{"compound": "Cs2NaScH6", "space_group": "#225", "method": "r2SCAN", "heat of formation [eV/atom]": -0.39}
{"compound": "Au4Ag2Cd3", "space_group": "C2/m", "method": "r2SCAN+D4+SOC", "remark": "doubtful: it includes the strain energy of another functional's geometry", "heat of formation [eV/atom]": -0.15}
{"compound": "MnRu5Ga4", "space_group": "#123", "method": "PBEsol", "heat of formation [eV/atom]": -0.25}
{"compound": "Ag12SiGeS2O16", "space_group": "I-4m2", "method": "MACE-MPA-0 (machine-learned potential)", "heat of formation [eV/atom]": -0.98}
{"compound": "MgCdSSe", "space_group": "#123", "method": "HSE06", "heat of formation [eV/atom]": -1.02}
{"compound": "ScBiTe3", "space_group": "#160", "method": "PET-OMAD-S+D3(BJ) (machine-learned potential)", "heat of formation [eV/atom]": -0.70}
{"compound": "Ga2Te5 (digallium pentatelluride)", "space_group": "#87", "method": "HSE06", "heat of formation [eV/atom]": -0.31}
{"compound": "ZrTiGe", "space_group": "#189", "method": "r2SCAN+rVV10", "remark": "doubtful: it includes the strain energy of another functional's geometry", "heat of formation [eV/atom]": -0.58}
{"compound": "HfNb2C3", "space_group": "#164", "method": "MACE-MPA-0 (machine-learned potential)", "heat of formation [eV/atom]": -0.73}
{"compound": "ZrPtSe4", "space_group": "#12", "method": "rev-vdW-DF2", "remark": "doubtful: it includes the strain energy of another functional's geometry", "heat of formation [eV/atom]": -0.83}
{"compound": "InGa4BP6", "space_group": "#8", "method": "HSE06", "heat of formation [eV/atom]": -0.30}
{"compound": "CdMg2HgS3Se", "space_group": "#38", "method": "PBEsol", "heat of formation [eV/atom]": -0.86}
{"compound": "TiNb2N3", "space_group": "#187", "method": "LDA", "remark": "doubtful: it includes the strain energy of another functional's geometry", "heat of formation [eV/atom]": -1.73}
{"compound": "Mg4SnTe2Se3", "space_group": "#8", "method": "r2SCAN", "heat of formation [eV/atom]": -1.04}
{"compound": "Sr2CaRuO6", "space_group": "#225", "method": "OFR2", "remark": "not the ground state", "heat of formation [eV/atom]": -2.25}
{"compound": "In3BiSe", "space_group": "#11", "method": "HSE06", "remark": "doubtful: it includes the strain energy of another functional's geometry", "heat of formation [eV/atom]": -0.18}
{"compound": "Sc4Cu2ZnAl", "space_group": "R-3m", "method": "r2SCAN+rVV10", "heat of formation [eV/atom]": -0.36}
{"compound": "BaSrHfS4", "space_group": "#65", "method": "r2SCAN+SOC", "remark": "doubtful: it includes the strain energy of another functional's geometry", "heat of formation [eV/atom]": -2.19}
{"compound": "Ti2V2Ir", "space_group": "#139", "method": "r2SCAN", "heat of formation [eV/atom]": -0.49}
{"compound": "Hf3ZrMn2GaSb2", "space_group": "#38", "method": "PET-OMat-S (machine-learned potential)", "remark": "not the ground state", "heat of formation [eV/atom]": -0.15}
{"compound": "CuIrS2", "space_group": "C2/m", "method": "r2SCAN", "heat of formation [eV/atom]": -0.36}
{"compound": "Sn9Ge3Si8", "space_group": "C2", "method": "PET-OMat-S (machine-learned potential)", "heat of formation [eV/atom]": 0.13}
{"compound": "Sr2OTe", "space_group": "#63", "method": "SevenNet-l3i5 (machine-learned potential)", "heat of formation [eV/atom]": -2.20}
{"compound": "RbBaBr3", "space_group": "Pmmn", "method": "MACE-MPA-0 (machine-learned potential)", "heat of formation [eV/atom]": -2.17}